Computed values

| crystal | space group | system | theory | remark | result |
|---|---|---|---|---|---|
| CuSr | R-3m, no. 166 | -2% [0001] uniaxial strain | r2SCAN | without LO-TO splitting | highest zone-center phonon frequency 172 cm⁻¹ |
| SnY₄N₂S | P-6m2, no. 187 | - | PBEsol | - | resistivity at 300 K 26 μΩ cm |